Simulation summary

Calculations on a near-interface Ga vacancy, Al2O3 on (110) In0.5Ga0.5As (depth 9.1 Å in In0.5Ga0.5As from interface 2, the lower (110) In0.5Ga0.5As face in contact with Al2O3, bonded to 4 As) with HSE06 (remark: one site in one model; a metastable level; the defect moves or rebonds away from this site; this method missed its lab check) yield an E_T,vert(+3→+2) − E_V(In0.5Ga0.5As) of 0.58 eV, an energy gained by relaxing the defect in charge state +2 from the geometry of charge state +3 of 0.47 eV, an E_T,vert(+2→+3) − E_V(In0.5Ga0.5As) of -0.46 eV, an energy gained by relaxing the defect in charge state +3 from the geometry of charge state +2 of 0.57 eV and a mass-weighted displacement ΔQ between charge states +3 and +2 of 9.0 amu^½ Å.